Crystal, Space group, Theory, Result, lab value
AcF3, Pmmn, PBEsol, density 8.78 g/cm^3, "AcF3 (hexagonal, P-3c1): density = 7.88 g/cm³ (298 K)"
LiAc3AlS7, P63, r2SCAN, density 5.32 g/cm^3; E_hull (compound itself excluded from the hull) 59 meV atom⁻¹; cohesive energy 5.07 eV per atom; electronic density of states at the Fermi level N(EF) 0.59 per eV per atom, -
InBa2O3Cl, P4/nmm, r2SCAN, density 5.80 g/cm^3; E_hull (compound itself excluded from the hull) -32 meV atom⁻¹; cohesive energy 4.91 eV per atom, -
Al4ZrC4, P-3m1, r2SCAN, density 3.86 g/cm^3; E_hull (compound itself excluded from the hull) 17 meV atom⁻¹; cohesive energy 6.01 eV per atom; electronic density of states at the Fermi level N(EF) 0.14 per eV per atom, -